- the reaction CH3CCCCH2* → CH2CCCCH2* + H* on Ru/Si-terminated CsCl-type RuSi(110): RPBE//rev-vdW-DF2 energy barrier for the surface reaction from the adsorbed initial state 0.94 eV
- surface reaction SiC(a) → C(a) + Si(a) on the Rh(111) facet: r²SCAN+rVV10//rev-vdW-DF2 (remark: the same calculation in rev-vdW-DF2 missed its lab check; the slab's lower magnetic state isn't used) energy barrier for the surface reaction from the adsorbed initial state 0.22 eV
- the reaction AlF3* → AlF2* + F* on Ru(0001): rev-vdW-DF2 (remark: this method missed its lab check) energy barrier for the surface reaction from the adsorbed initial state 1.00 eV, transition-state energy relative to the gas-phase reactant -0.55 eV
- surface decomposition of TaF₃* to TaF₂* + F* on the Al termination of Al₃Ta(110): r²SCAN+rVV10//rev-vdW-DF2 (remark: the same calculation in rev-vdW-DF2 missed its lab check) energy barrier for the surface reaction from the adsorbed initial state 0.46 eV, transition-state energy relative to the gas-phase reactant -3.19 eV
- surface reaction PF₃_ads → PF₂_ads + F_ads on single-crystal Ir(111): RPBE//rev-vdW-DF2 energy barrier for the surface reaction from the adsorbed initial state 1.54 eV, transition-state energy relative to the gas-phase reactant 0.21 eV
- reaction AlH2(EtCp)* → AlH2* + (EtCp)* on Al/Ir-terminated IrAl(110): optB88-vdW//rev-vdW-DF2 (remark: the same calculation in rev-vdW-DF2 missed its lab check; a bond is so stretched that an adsorbate may be little more than its pieces; a pose with a barely broken bond is lower; the path may rise further; only an estimate, as no saddle converged) energy barrier for the surface reaction from the adsorbed initial state 0.03 eV
- the reaction MoO2Br2* → MoOBr2* + O* on Mo(110) precovered with 7.1 CH3 per nm², 1.12 nm² cell: r²SCAN+rVV10//rev-vdW-DF2 (remark: the same calculation in rev-vdW-DF2 missed its lab check on clean surfaces' barriers) energy barrier for the surface reaction from the adsorbed initial state 0.92 eV, transition-state energy relative to the gas-phase reactant -2.82 eV, transition-state energy relative to that on the clean surface, both referenced to the gas phase 2.89 eV
- reaction Cu(hfac)2* → Cu(hfac)* + hfac* on Al-terminated θ-CuAl2(001) precovered with 3.8 CH3 per nm², 1.83 nm² cell, hfac: hexafluoroacetylacetonate: rev-vdW-DF2 (remark: this method missed its lab check on clean surfaces' barriers; the surface itself rearranges; it may split as it lands; the saddle has no imaginary mode on a rigid slab; the search may have missed a lower arrangement of the layer) energy barrier for the surface reaction from the adsorbed initial state 0.13 eV
- the reaction CNH2* → CNH* + H* on Al/Sc-terminated Al3Sc(111): r²SCAN+rVV10//rev-vdW-DF2 (remark: the same calculation in rev-vdW-DF2 missed its lab check) energy barrier for the surface reaction from the adsorbed initial state 1.22 eV
- the reaction CH2C(O)CHO* → CH2C(O)CO* + H* on Cu(111): RPBE//rev-vdW-DF2 energy barrier for the surface reaction from the adsorbed initial state 1.04 eV
- CH₃CC* dissociation to CH₂CC* + H* over the hexagonal MoSi₂(10-11) surface with Si termination: RPBE//rev-vdW-DF2 energy barrier for the surface reaction from the adsorbed initial state 1.56 eV
- reaction HCN* → CH* + N* on Si-terminated ZrSi2(021) (axes c < a < b): rev-vdW-DF2 (remark: this method missed its lab check) energy barrier for the surface reaction from the adsorbed initial state 1.24 eV, transition-state energy relative to the gas-phase reactant -0.57 eV
- elementary step cyclo-C6* → open-chain C6* over Si-terminated TaSi₂(10-12), chain-C6: a chain of bare carbon atoms, ring-C6: a ring of bare carbon atoms: rev-vdW-DF2 (remark: this method missed its lab check; the surface itself rearranges) energy barrier for the surface reaction from the adsorbed initial state 0.63 eV
- the reaction CH3CCHC(CH3)O* → CH3CCHCCH3* + O* on Al-terminated RuAl(100): rev-vdW-DF2 (remark: this method missed its lab check) energy barrier for the surface reaction from the adsorbed initial state 0.55 eV
- the reaction SiH2I* → SiH2* + I* on Ni/Si-terminated NiSi(010) (axes b < a < c): r²SCAN+rVV10//rev-vdW-DF2 (remark: the same calculation in rev-vdW-DF2 missed its lab check) energy barrier for the surface reaction from the adsorbed initial state 0.11 eV
- reaction TiCp(NH)Cl2* → Ti(HCl)CpNCl* on N/Ti-terminated TiN(100): RPBE//rev-vdW-DF2 (remark: only an estimate, as no saddle converged) energy barrier for the surface reaction from the adsorbed initial state 2.85 eV
- CCCCC* → CCC* + C2* on Si-terminated IrSi(011) (b < a < c): optB88-vdW//rev-vdW-DF2 (remark: the same calculation in rev-vdW-DF2 missed its lab check) energy barrier for the surface reaction from the adsorbed initial state 1.47 eV
- formation of cyclo[C(CCH₃)CHCHCHCH]* and H* from cyclo[C(CHCH₃)CHCHCHCH]* on the NiAl(110) facet with Al/Ni termination: r²SCAN+rVV10//rev-vdW-DF2 (remark: the same calculation in rev-vdW-DF2 missed its lab check) energy barrier for the surface reaction from the adsorbed initial state 1.10 eV, transition-state energy relative to the gas-phase reactant -0.51 eV
- the reaction TiCpCl2* → TiCpCl* + Cl* on Al-terminated Al3Ti(110): RPBE//rev-vdW-DF2 energy barrier for the surface reaction from the adsorbed initial state 0.25 eV
- surface reaction CHNH₂_ads → CHNH_ads + H_ads on single-crystal Co(0001): rev-vdW-DF2 (remark: this method missed its lab check) energy barrier for the surface reaction from the adsorbed initial state 0.86 eV
- dissociation of Mo(NH₃)F₂* into MoF₂* and NH₃* on Mo/N-terminated β-Mo₂N(001): rev-vdW-DF2 (remark: this method missed its lab check) energy barrier for the surface reaction from the adsorbed initial state 0.67 eV
- the reaction Rh(CH2CHCH2)* → Rh(CH2CHCH)* + H* on Si-terminated MnP-type RhSi(011) (axes b < a < c): RPBE//rev-vdW-DF2 (remark: the barrier may be too low, as DFT didn't follow the whole path) energy barrier for the surface reaction from the adsorbed initial state 1.39 eV
- transfer of C₂H₄ from adsorbed W(C₂H₄) to the W(110) surface, leaving a W adatom: RPBE//rev-vdW-DF2 energy barrier for the surface reaction from the adsorbed initial state 0.35 eV
- formation of cyclo[CCCHCHCH]* and H* from cyclo[CCHCHCHCH]* on the CoAl(110) facet with Al/Co termination: rev-vdW-DF2 (remark: this method missed its lab check) energy barrier for the surface reaction from the adsorbed initial state 0.43 eV
- surface decomposition of SiF₂* to SiF* + F* on the Si termination of NiSi₂(111): rev-vdW-DF2 (remark: this method missed its lab check) energy barrier for the surface reaction from the adsorbed initial state 0.62 eV, transition-state energy relative to the gas-phase reactant -0.82 eV
- fragmentation of cyclo[C(CH₂CH₃)(SiCl₂)CHCHCHCH] into EtCp and SiCl₂ (all species adsorbed) on the (100) plane of delta-phase Ni₂Si (Ni termination, axes ordered b < a < c): rev-vdW-DF2 (remark: this method missed its lab check) energy barrier for the surface reaction from the adsorbed initial state 1.32 eV
- reaction AlH(acac)* → Al(acac)* + H* on Al/Rh-terminated RhAl(110), acac: acetylacetonate: rev-vdW-DF2 (remark: this method missed its lab check; an earlier saddle may be higher) energy barrier for the surface reaction from the adsorbed initial state 0.03 eV
- C₂H₅* → CH₃* + CH₂* on Si-terminated PtSi(011) (b < a < c): optB88-vdW//rev-vdW-DF2 (remark: the same calculation in rev-vdW-DF2 missed its lab check) energy barrier for the surface reaction from the adsorbed initial state 2.63 eV
- dissociation step SiClCH₃(a) → CH₃(a) + SiCl(a) on the Si-terminated C49-TiSi₂(021) slab (bulk cell with a < c < b): r²SCAN+rVV10//rev-vdW-DF2 (remark: the same calculation in rev-vdW-DF2 missed its lab check) energy barrier for the surface reaction from the adsorbed initial state 1.24 eV
- the reaction SiCl2CH3* → CH3* + SiCl2* on Si-terminated CoSi2(111): rev-vdW-DF2 (remark: this method missed its lab check) energy barrier for the surface reaction from the adsorbed initial state 0.87 eV
- SiHCl₃* → SiCl₃* + H* on Co/Si-terminated CoSi(100): RPBE//rev-vdW-DF2 (remark: a pose with a barely broken bond is lower; it probably has a faster way to split; an earlier saddle may be higher; further bonds break past the saddle) energy barrier for the surface reaction from the adsorbed initial state 0.04 eV
- Ta(NH)Cl₂* dissociation to TaNCl₂* + H* over ε-TaN(10-11) with N termination: optB88-vdW//rev-vdW-DF2 (remark: the same calculation in rev-vdW-DF2 missed its lab check; the barrier may be far too high, as the path may not begin at the reactant's lowest pose) energy barrier for the surface reaction from the adsorbed initial state 1.13 eV